crystal & symmetry & system & method & remark & result \\
\hline
amorphous silicon oxycarbide with 9% C and no H (modelled as Si42C10O64) & - & reaction Si-C + H2O → Si-OH + H-C of one molecule with one Si-C bond, at one 1.98 Å bond picked for a low product, with the attacked Si bonded to 3 O and 1 C, and the leaving C to 4 Si at angles of 108°, 108° and 120° to the bond & rev-vdW-DF2 on r2SCAN+rVV10 geometries & the same calculation in r2SCAN+rVV10 missed its lab check on reaction energies; the glass is a bond-switching model & product-state energy with the free molecule plus empty glass as the zero of energy (negative = more stable) -1.70 eV \\
the gas-phase dissociative ionization e⁻ + PbO2 → PbO + O⁺ + 2 e⁻ & - & - & PBE0-D3(BJ)//ωB97X-D3(BJ) & not checked against measurements & 0 K thermochemical limit for the reaction 15.48 eV \\
gas-phase reaction e + NiF(OH) → Ni(OH) + F⁺ + 2e & - & - & B2GP-PLYP-D3(BJ)//ωB97X-D3(BJ) & not checked against measurements; spin-contaminated; an electronic state is unsure & 0 K thermochemical limit for the reaction 22.84 eV \\
Al(N(CH3)2) adsorbed on Al-terminated θ-CuAl2(001) & - & - & RPBE//rev-vdW-DF2 & the same calculation in rev-vdW-DF2 missed its lab check & formation energy relative to Al(s), CH₄(g), NH₃(g) and H₂(g) 1.97 eV \\
4H-SiC & P63mc & As on Si's site next to interstitial O, 4H polytype, charge 0, spin 1/2, on the quasi-cubic site of Si, about C1 symmetry, nucleus: Si with 1 O at 1.63 Å and 3 C at 1.85 to 1.87 Å, with the most spin & PBEsol on HSE06 geometries & this charge is never the stable one; probably depends on the cell's size; the isotropic part lacks core polarization & ²⁹Si isotropic hf coupling (A_xx + A_yy + A_zz)/3 -97.9 MHz; anisotropic ²⁹Si hyperfine constant b (A∥ = a + 2b) -14.5 MHz \\
quartz (SiO₂) & P3₂21 & arsenic-on-silicon substitution next to a sulfur-on-oxygen substitution, charge -1, atom: Si with 3 O at 1.61 to 1.63 Å and 1 S at 2.08 Å, 2.1 Å from the defect & HSE06 ΔSCF on r2SCAN geometries & such values missed their lab check; the frozen core may make Si's shifts 10 to 20% too large & Si 2p core-level shift relative to the perfect crystal -1.41 eV \\
ZnInGaO₄ & R3m & platinum-on-gallium substitution & DFT (r2SCAN) & - & platinum Bader net charge at a total defect charge of +2 1.60 e; platinum Bader net charge at a total defect charge of +1 1.50 e; platinum Bader net charge at a total defect charge of 0 1.23 e; platinum Bader net charge at a total defect charge of -1 0.84 e \\
MoP & P6̄m2 & freestanding 0.8-nm-thick (0001)-oriented thin film, ordered array of 5.5 hydrogen adatoms per nm² on the upper face of 5 atomic layers ending in molybdenum on both sides & PBEsol + non-self-consistent spin-orbit coupling on rescaled r2SCAN geometries & functionals differ widely on its moments & density of states at the Fermi energy per conductor atom 1.37 states/(eV atom) \\
isolated neutral Cu–Sr diatomic system & - & screened-to-unscreened ratio of the internuclear potential, for the lowest state found & scalar-relativistic r2SCAN & not checked against measurements & V(r)/[Z₁Z₂e²/(4πε₀r)] at a separation of 0.25 Å 0.176; V(r)/[Z₁Z₂e²/(4πε₀r)] at a separation of 0.3 Å 0.137; V(r)/[Z₁Z₂e²/(4πε₀r)] at a separation of 0.35 Å 0.106; V(r)/[Z₁Z₂e²/(4πε₀r)] at a separation of 0.4 Å 0.0848; V(r)/[Z₁Z₂e²/(4πε₀r)] at a separation of 0.45 Å 0.0683; V(r)/[Z₁Z₂e²/(4πε₀r)] at a separation of 0.5 Å 0.0553 \\
non-crystalline In–Ga–Zn oxide with [In]:[Ga]:[Zn] = 1:2:1 & - & In atom (bonded to 5 O; to 6 O without the defect; 3.94 Å from the defect) at an O vacancy holding one H (charge -1; as H on metal; the missing O was bonded to 1 In, 2 Ga and 1 Zn; nearest metals Zn at 1.8 Å, In at 2.2 Å, Ga at 2.4 Å, Ga at 3.1 Å and Zn at 3.4 Å) & DFT (r2SCAN) & not checked against measurements; a learned potential made the glass; it may ionize in a larger cell; metals trap two of the electrons, and in HSE06 such forms are almost never as stable as charge +1; without the cell's charged background, about 0.2 eV higher per unit of positive charge; with the core hole its sign may differ & initial-state contribution to the In 1s binding energy shift from the average over In atoms in the defect-free film 0.18 eV; ΔE_B(In 1s, initial state) with respect to the same site in the defect-free cell 0.28 eV \\
reaction CrF₃(g) + e⁻ → CrF₂⁺(g) + F(g) + 2e⁻ & - & - & B2GP-PLYP-D3(BJ)//ωB97X-D3(BJ) & not checked against measurements & 0 K thermochemical limit for the reaction 14.35 eV \\
diamond (C) & - & magnesium at a substitutional site, charge-state-specific ground-state geometry & DD-r2SCAN & - & algebraically smallest eigenvalue of P_ij, the elastic dipole tensor, in the 0 charge state (positive if the crystal expands) 28.1 eV; second-largest principal component of the elastic dipole tensor for charge state 0 (positive if the defect expands the lattice) 30.0 eV; largest principal value of the elastic dipole tensor in charge state 0 (positive for lattice expansion) 35.8 eV \\
a-Y₂O₃ & - & one H2O molecule, lowest-energy interstitial site of one cell, centre 2.41 Å from the nearest pristine host atom, shortest contact with the host H···O 1.55 Å & r2SCAN on r2SCAN+rVV10 geometries & not checked against measurements; a learned potential made the glass; for the intact gas, which may also react with the glass & solution energy E_sol (gas-phase reference, negative = bound) -0.86 eV \\
antipolar Pbca polymorph of HfO₂ co-substituted with gadolinium (12.5% of metal sites) and cerium (6.25% of metal sites) and compensated by oxygen vacancies (3.12% of oxygen sites) & - & cell and ions relaxed to zero stress, single Hf₂₆Gd₄Ce₂O₆₂ SQS cell & r2SCAN+rVV10 & - & ECN of O 3.4; mean bond length around O 2.155 Å \\
H* on Al-terminated Al₃Ti(110) & - & hydrogen in the energetically favored site, area density 1.4 nm⁻² & rev-vdW-DF2 & - & maximum host-atom displacement Δr_max 0.13 Å; energy cost of distorting the host lattice 0.11 eV \\
Si(100)-(2×1) passivated with one Cl per dimer atom (two per dimer) & - & etch step (*Si)2SiCl2 + HCl(g) → (*Si)SiCl3 + *SiH (HCl breaking the Si-Si back bond; once the site has reacted with 1 HCl), 1.18 nm² supercell & r2SCAN+rVV10 & this method missed its lab check on barriers; includes the strain of a crowded layer & forward activation barrier starting from the adsorbed reactant 1.71 eV; ΔE_TS (relative to the separated reactants) 1.51 eV; energy barrier for the back reaction 2.14 eV; max_(i<j) (E_j − E_i) along the reaction path 1.71 eV \\